| crystal | space group | system | theory | result |
|---|---|---|---|---|
| tetragonal Ru3 Ti2 Y1 | P4/mmm | - | DFT-r2SCAN | lattice parameter along the a axis 3.142 Å; cell length c 9.736 Å; mass per unit volume 8.429 g/cm3; avg. NN distance r_NN 2.695 Å |
| IrPtSn4 | P4/mmm | +0.8% biaxial strain in the (001) plane | DFT-r2SCAN | lattice parameter along the a axis 4.574 Å; cell length c 6.358 Å; mass per unit volume 10.76 g/cm3; avg. NN distance r_NN 2.775 Å; minimum first-shell distance around Ir 2.770 Å; maximum first-shell Ir–neighbour separation r_max 2.770 Å |
| trigonal Br3 H2 I1 Sc2 | P3m1 | - | r²SCAN+D3(BJ) | lattice parameter along the a axis 3.643 Å; cell length c 14.18 Å; mass per unit volume 4.673 g/cm3; avg. NN distance r_NN 2.457 Å |
| monoclinic Au1 Cs1 K1 P1 | P21/m | - | DFT-r2SCAN | lattice parameter along the a axis 6.232 Å; b lattice parameter 6.409 Å; cell length c 6.737 Å; mass per unit volume 5.226 g/cm3; avg. NN distance r_NN 2.941 Å; cell angle beta (conventional cell) 109.2 degrees |